DFT results

According to DFT (r2SCAN), CaMgAu2Ga (space group F222) has an a of 5.869 Å, a length of lattice vector b of 5.867 Å, a c-axis lattice parameter of 12.24 Å, a density of 8.319 g cm⁻³, a ⟨dNN⟩ of 2.788 Å and a mean nearest-neighbour (NN) distance of gallium for a coordination number of 8 of 2.804 Å.
According to PET-OMat-S (machine-learned potential), TaW2VP4 (space group P-6m2) has a formation enthalpy of -0.65 eV per atom.
According to DFT (r2SCAN), CsRbHOCl (space group P1) has an a of 4.482 Å, a length of lattice vector b of 4.488 Å, a c-axis lattice parameter of 6.968 Å, a density of 3.284 g cm⁻³ and a ⟨dNN⟩ of 2.105 Å.
At the DFT (LDA) level, LaRh2Si2P (space group I4/mmm) shows a cell volume per atom of 18.5 Å³ per atom.
At the LAK level, Y3TiRu4 (space group P4/mmm) shows a formation enthalpy of -0.43 eV per atom.
At the AM05 level, B2 iron monoaluminide (remark: without LO-TO splitting) shows a maximum zone-center phonon frequency (no LO-TO splitting) of 365 1/cm.
At the DFT (r2SCAN) level, HfFe3Al2 (space group Cmmm) (remark: doubtful: the cell isn't fully relaxed) shows a magnetic moment of 0.75 Bohr magnetons per atom.
At the WC level, GaSH (space group P-6m2) shows a cell volume per atom of 11.9 Å³ per atom.